PBEsol predicts that LiAgBiAsO6 (R3) (remark: doubtful: the cell and its end members may not have kept one structure) has a ΔE_mix vs. C2 Ag2BiAsO6 and C2 Li2BiAsO6 of 14.18 meV per atom.